orthorhombic Ta6C5N (#38) / r2SCAN / calculated band gap 0.0 eV